At the GGA-PBEsol level, neutral interstitial As in ordered GaAs₀.₈₇₅Sb₀.₁₂₅ (No. 156) (48-atom cell) shows a calculated gap between filled and empty levels of 0.000 eV. At the r²SCAN level, a substitutional Y impurity at the Sr site in inverse perovskite Sr₃SnO (1 in 21) shows a calculated gap between filled and empty levels of 0.000 eV. At the r²SCAN level, a neutral vacant Sn site in HfSn₂GeO₈ (No. 65) (24-atom cell) shows a calculated gap between filled and empty levels of 0.026 eV. At the GGA-PBEsol level, Nb substituting for Hf in a sheet of HfTiS4 (1 in 6) shows a calculated gap between filled and empty levels of 0.000 eV.